Compound; Space group; Functional; Result
MgZn5S5Se; Cm; PBEsol; enthalpy of formation -0.89 eV per atom
dry ice (CO2); -; LDA; calculated band gap 6.82 eV
orthorhombic MgCdZnS3; Imm2; optPBE-vdW; conduction-band effective mass 0.19 m_e
monoclinic Ca2AlSbO6; C2/m; Hartree-Fock+SOC; frequency of the lowest Γ-point optical mode (negative values denote imaginary frequencies) 57.11 cm⁻¹